{"formula": "BiNi₂LaSb", "sg": "P4/nmm, No. 129", "case": "(100) surface plane, 6.8 Å slab", "xc": "MS-PBEl", "density of electronic states g(E) within roughly 0.2 eV on either side of the Fermi level [states/eV per atom]": 0.735}
{"formula": "CuO₂Br", "case": "slab cut parallel to the (112̄0) plane, ~9 Å thick, indexed on the ordered crystal's axes, outermost Cu replaced by Co", "xc": "DFT (PBEsol)", "density of electronic states g(E) within roughly 0.2 eV on either side of the Fermi level [states/eV per atom]": 0.664, "DOS spin polarization near EF [%]": -1.99, "maximum site-projected spin moment [μB]": 1.527}
{"formula": "NiCoScGe₂", "sg": "I4̄m2, No. 119", "case": "(100) surface plane, 7.6 Å slab", "xc": "r2SCAN meta-GGA", "density of electronic states g(E) within roughly 0.2 eV on either side of the Fermi level [states/eV per atom]": 0.552, "DOS spin polarization near EF [%]": 3.10, "maximum site-projected spin moment [μB]": 0.333}
{"formula": "GaAgMgCa", "sg": "F4̄3m, No. 216", "case": "(110) surface plane, 4.9 Å slab", "xc": "HSE06 hybrid DFT", "density of electronic states g(E) within roughly 0.2 eV on either side of the Fermi level [states/eV per atom]": 0.326}
{"formula": "La3Pt4Ge2", "sg": "C2/m", "xc": "vdW-DF2", "density of electronic states g(E) within roughly 0.2 eV on either side of the Fermi level [states/eV per atom]": 0.684}
{"formula": "CuNi₃", "sg": "Imm2, No. 44", "case": "(100) surface plane, 3.7 Å slab", "xc": "r2SCAN meta-GGA", "density of electronic states g(E) within roughly 0.2 eV on either side of the Fermi level [states/eV per atom]": 0.887, "maximum site-projected spin moment [μB]": 0.904}
{"formula": "YPd2ZnGa2", "sg": "P-3m1", "case": "(10-10) surface, 11.0 Å film", "xc": "HSE06 hybrid DFT", "density of electronic states g(E) within roughly 0.2 eV on either side of the Fermi level [states/eV per atom]": 0.436}
{"formula": "RhTi₂", "sg": "I4/mmm, No. 139", "case": "(110) surface plane, 4.3 Å slab", "xc": "r2SCAN+D3(BJ)-ATM", "density of electronic states g(E) within roughly 0.2 eV on either side of the Fermi level [states/eV per atom]": 1.352}
{"formula": "SnAg₂Ca", "sg": "Pmmn, No. 59", "case": "(001) surface plane, 10.6 Å slab", "xc": "HSE06 hybrid DFT", "density of electronic states g(E) within roughly 0.2 eV on either side of the Fermi level [states/eV per atom]": 0.176}
{"formula": "Hf₈C₂N₃", "sg": "C2/m, No. 12", "case": "(110) surface plane, 11.0 Å slab", "xc": "TM", "density of electronic states g(E) within roughly 0.2 eV on either side of the Fermi level [states/eV per atom]": 0.640}
{"formula": "BaZnAl3", "sg": "I-4m2", "case": "(100) surface, 11.2 Å film", "xc": "HSE06 hybrid DFT", "density of electronic states g(E) within roughly 0.2 eV on either side of the Fermi level [states/eV per atom]": 0.428}
{"formula": "Al₃NiPt", "sg": "P3m1, No. 156", "xc": "DFT (PBEsol)", "density of electronic states g(E) within roughly 0.2 eV on either side of the Fermi level [states/eV per atom]": 0.209}
{"formula": "Nb5WMn4", "sg": "P4/mmm", "case": "(110) surface, 6.5 Å film", "xc": "r2SCAN+rVV10", "density of electronic states g(E) within roughly 0.2 eV on either side of the Fermi level [states/eV per atom]": 0.677, "DOS spin polarization near EF [%]": -23.46, "maximum site-projected spin moment [μB]": 3.297}
{"formula": "Al₆CuNiPt₂", "sg": "Cm, No. 8", "case": "(010) surface plane, 4.1 Å slab", "xc": "r2SCAN meta-GGA", "remark": "doubtful", "density of electronic states g(E) within roughly 0.2 eV on either side of the Fermi level [states/eV per atom]": 0.443}
{"formula": "Rh₃BSn", "sg": "I4/mcm, No. 140", "case": "(100) surface plane, 8.6 Å slab", "xc": "r2SCAN meta-GGA", "density of electronic states g(E) within roughly 0.2 eV on either side of the Fermi level [states/eV per atom]": 0.438}
{"formula": "Ni4Si", "sg": "I4/m", "case": "(110) surface, 15.3 Å film", "xc": "DFT (PBEsol)", "density of electronic states g(E) within roughly 0.2 eV on either side of the Fermi level [states/eV per atom]": 1.218}
{"formula": "tungsten digermanide", "sg": "Pnma, No. 62", "case": "(100) surface plane, 12.7 Å slab", "xc": "r2SCAN meta-GGA", "density of electronic states g(E) within roughly 0.2 eV on either side of the Fermi level [states/eV per atom]": 0.491}
{"formula": "Sc4Ni2ZnGa", "sg": "R-3m", "case": "(10-10) surface, 6.6 Å film", "xc": "HSEsol", "density of electronic states g(E) within roughly 0.2 eV on either side of the Fermi level [states/eV per atom]": 0.448}
{"formula": "WPd3", "sg": "Pmmn", "case": "(100) surface, 9.0 Å film", "xc": "r2SCAN+SOC", "density of electronic states g(E) within roughly 0.2 eV on either side of the Fermi level [states/eV per atom]": 0.772}
{"formula": "ordered Mg₀.₈Zn₀.₂In", "sg": "P1̄, No. 2", "xc": "OFR2", "remark": "doubtful", "density of electronic states g(E) within roughly 0.2 eV on either side of the Fermi level [states/eV per atom]": 0.366}
{"formula": "ordered W₀.₅Mo₀.₅", "sg": "Fd3̄m, No. 227", "xc": "r2SCAN meta-GGA", "remark": "doubtful", "density of electronic states g(E) within roughly 0.2 eV on either side of the Fermi level [states/eV per atom]": 0.455, "Fermi-surface average of vF [10⁵ m/s]": 5.510}
{"formula": "Ba₃O", "sg": "Cmme, No. 67", "case": "(110) surface plane, 6.0 Å slab", "xc": "r2SCAN meta-GGA", "density of electronic states g(E) within roughly 0.2 eV on either side of the Fermi level [states/eV per atom]": 1.287}
{"formula": "NiSbO₂", "sg": "C222₁, No. 20", "case": "(110) surface plane, 8.8 Å slab", "xc": "r2SCAN meta-GGA", "density of electronic states g(E) within roughly 0.2 eV on either side of the Fermi level [states/eV per atom]": 0.122, "DOS spin polarization near EF [%]": -62.98, "maximum site-projected spin moment [μB]": 1.019}
{"formula": "B2 VRu", "sg": "Pm-3m", "case": "(110) surface, 12.6 Å film", "xc": "WC", "density of electronic states g(E) within roughly 0.2 eV on either side of the Fermi level [states/eV per atom]": 1.349}
{"formula": "PtTi", "sg": "Pnma, No. 62", "case": "(001) surface plane, 5.4 Å slab", "xc": "DFT (PBEsol)", "density of electronic states g(E) within roughly 0.2 eV on either side of the Fermi level [states/eV per atom]": 0.865}
{"formula": "NiPt₂Fe₂Mn", "sg": "P4/mmm, No. 123", "case": "(110) surface plane, 7.6 Å slab", "xc": "r2SCAN meta-GGA", "remark": "not the ground state", "density of electronic states g(E) within roughly 0.2 eV on either side of the Fermi level [states/eV per atom]": 0.690, "DOS spin polarization near EF [%]": -48.00, "maximum site-projected spin moment [μB]": 4.300}
{"formula": "RhPt8Al2", "sg": "C2/m", "case": "(001) surface, 5.9 Å film", "xc": "DFT (PBEsol)", "density of electronic states g(E) within roughly 0.2 eV on either side of the Fermi level [states/eV per atom]": 0.934}
{"formula": "Ru₂WTa₃", "case": "slab cut parallel to the (101) plane, film thickness ~9 Å, {310}-oriented with respect to the parent cubic axes, Cu in place of the outermost Ru", "xc": "N12", "density of electronic states g(E) within roughly 0.2 eV on either side of the Fermi level [states/eV per atom]": 0.869}
{"formula": "Sn₄CdTe₅", "sg": "I4/mmm, No. 139", "xc": "r2SCAN+SOC", "density of electronic states g(E) within roughly 0.2 eV on either side of the Fermi level [states/eV per atom]": 0.101}
{"formula": "La2CuZnSi2", "sg": "P-6m2", "case": "(11-20) surface, 8.3 Å film", "xc": "AM05", "density of electronic states g(E) within roughly 0.2 eV on either side of the Fermi level [states/eV per atom]": 0.757}
{"formula": "Zn₂Pd₈As", "sg": "Immm, No. 71", "case": "(001) surface plane, 19.7 Å slab", "xc": "DFT (PBEsol)", "density of electronic states g(E) within roughly 0.2 eV on either side of the Fermi level [states/eV per atom]": 0.460}
{"formula": "Zr₆CN₂", "sg": "P3̄1m, No. 162", "case": "(101̄0) surface plane, 19.6 Å slab", "xc": "DFT (PBEsol)", "density of electronic states g(E) within roughly 0.2 eV on either side of the Fermi level [states/eV per atom]": 0.978}